First-principles data

When ordered MgSn0.5Ge0.5O3 (P-31c) (no spin) is calculated with r²SCAN+U+rVV10, the volume is 10.6 Å^3/atom.

When Ca2PtRhF8 (C2/m) is calculated with DFT-HSE06, the volume is 14.8 Å^3/atom.

When ZnNbN (P3m1) is calculated with DFT-r2SCAN, the volume is 13.1 Å^3/atom.

When Cu2VO3 (P-62c) is calculated with r²SCAN+U, the volume is 11.2 Å^3/atom.

We ran DFT-r2SCAN on La4Zn5P (P-1) and found that its volume is 24.7 Å^3/atom.

When Cu3In (Pm-3m) is calculated with DFT-r2SCAN, the volume is 13.8 Å^3/atom.

When BaFe2TiO6 (Cm) is calculated with r²SCAN+U, the volume is 11.9 Å^3/atom.

When LaGaO2 (P21) is calculated with DFT-r2SCAN, the volume is 16.9 Å^3/atom.

We ran r²SCAN+rVV10 on ZnTiSb2O6 (P1) and found that its volume is 13.5 Å^3/atom.

We ran DFT-r2SCAN on Ba2(AsO4)F (Pnnm) and found that its volume is 17.4 Å^3/atom.

We ran DFT-r2SCAN on Li4Fe3CoAs4 (Pban) and found that its volume is 15.4 Å^3/atom.

When ScCoNi3As4 (Pm) is calculated with r²SCAN+rVV10, the volume is 14.6 Å^3/atom.